Computed values

According to WC, BaSrCa4O6 (C2/m, #12) has a hole effective mass m_h* harmonically averaged over directions of 0.934 m_0. At the optB88-vdW level, a sheet of WMo4S10 (Cm) (1 layer) shows a hole effective mass m_h* harmonically averaged over directions of 2.480 m_0. At the HISS level, CaGaBSnO6 (R3, #146) shows a hole effective mass m_h* harmonically averaged over directions of 1.305 m_0, a shear modulus (VRH average) of 55.14 GPa, a polycrystalline Young's modulus (Hill) of 142.5 GPa, a frequency of the highest optical mode at Γ in the computed cell of 1171 cm^-1, a Poisson's ratio (Voigt–Reuss–Hill average) of 0.292 and a longitudinal sound velocity v_l (polycrystalline) of 6.331 km/s. According to DFT (LDA), Pb4SnGeBr12 (C2/m, #12) has a hole effective mass m_h* harmonically averaged over directions of 1.786 m_0. According to DFT-PBEsol, Na2BaSiSe4 (I-42m, #121) has a hole effective mass m_h* harmonically averaged over directions of 0.962 m_0, a stiffness matrix element C11 of 58.28 GPa, a stiffness matrix element C12 of 17.11 GPa, a stiffness matrix element C13 of 17.52 GPa and a stiffness matrix element C33 of 46.45 GPa. At the DFT-PBEsol level, Mg2CdZnSe4 (I-42m, #121) shows a hole effective mass m_h* harmonically averaged over directions of 0.334 m_0, a shear modulus (VRH average) of 17.50 GPa, a polycrystalline Young's modulus (Hill) of 47.24 GPa, a stiffness matrix element C11 of 66.75 GPa and a stiffness matrix element C12 of 46.16 GPa. At the DFT-r2SCAN level, Y2ScGaN4 (C2/m, #12) shows a hole effective mass m_h* harmonically averaged over directions of 0.513 m_0. At the MS0 level, ZnHg3Ge2Te8 (C2, #5) (remark: doubtful: the gap is so narrow that the bands may be inverted) shows a hole effective mass m_h* harmonically averaged over directions of 0.093 m_0. At the DFT-r2SCAN level, Cd2Sn2P3Sb (C2, #5) shows a hole effective mass m_h* harmonically averaged over directions of 0.105 m_0. At the DFT-HSE06 level, Fr4TlBr5 (I4, #79) (remark: doubtful) shows a hole effective mass m_h* harmonically averaged over directions of 2.630 m_0. According to LDA+U, NaCoNi2O6 (C2/m) (remark: doubtful) has a hole effective mass m_h* harmonically averaged over directions of 2.371 m_0. At the rev-vdW-DF2 level, ordered GaSe0.75S0.25 (Cm, #8) shows a hole effective mass m_h* harmonically averaged over directions of 0.247 m_0. At the DFT-PBEsol level, KBaSb (P63/mmc, #194) (remark: doubtful: the gap is so narrow that the bands may be inverted) shows a hole effective mass m_h* harmonically averaged over directions of 0.155 m_0. According to rVV10, CuC4N2H4Cl2 (C2/m, #12) (remark: doubtful) has a hole effective mass m_h* harmonically averaged over directions of 1.931 m_0. According to TASK, YGaI4 (C2/m) has a hole effective mass m_h* harmonically averaged over directions of 0.555 m_0. According to DFT-PBEsol, Sc7Ga5Ge6O30 (P1, #1) (remark: doubtful) has a hole effective mass m_h* harmonically averaged over directions of 3.291 m_0. At the DFT-r2SCAN level, Sn5GeSe12 (C2, #5) shows a hole effective mass m_h* harmonically averaged over directions of 1.962 m_0. At the rVV10 level, Co2Se2BrCl (P-1, #2) (remark: doubtful: it relaxed to a cell whose proportions differ from the given one's by over 8%) shows a hole effective mass m_h* harmonically averaged over directions of 1.735 m_0, a shear modulus (VRH average) of 20.22 GPa, a polycrystalline Young's modulus (Hill) of 51.88 GPa, a frequency of the highest optical mode at Γ in the computed cell of 283.3 cm^-1, a mixing energy relative to CoSeBr and CoSeCl in the C2/m structure of 0.808 meV per atom and a Poisson's ratio (Voigt–Reuss–Hill average) of 0.283. According to DFT (LDA), aluminium monoxycarbide (I-42d, #122) has a hole effective mass m_h* harmonically averaged over directions of 1.282 m_0. At the DFT-PBEsol level, Na2Tl3Br5 (C2/m, #12) shows a hole effective mass m_h* harmonically averaged over directions of 0.979 m_0, a shear modulus (VRH average) of 8.30 GPa, a polycrystalline Young's modulus (Hill) of 21.73 GPa, a Poisson's ratio (Voigt–Reuss–Hill average) of 0.310 and a longitudinal sound velocity v_l (polycrystalline) of 2.322 km/s. At the DFT-r2SCAN level, SrCaNF (R3m) (remark: doubtful) shows a hole effective mass m_h* harmonically averaged over directions of 3.090 m_0. According to DFT-PBEsol, RbCdBiBr5Cl (P1, #1) (remark: doubtful) has a hole effective mass m_h* harmonically averaged over directions of 5.219 m_0. At the DFT-PBEsol level, BiSb3O2S4 (Cm, #8) shows a hole effective mass m_h* harmonically averaged over directions of 0.623 m_0 and a mixing energy relative to Bi2OS2 and Sb2OS2 in the C2/m structure of 16.69 meV per atom. According to DFT-r2SCAN, ordered Cd0.8Zn0.2Se (R3m, #160) has a hole effective mass m_h* harmonically averaged over directions of 0.253 m_0.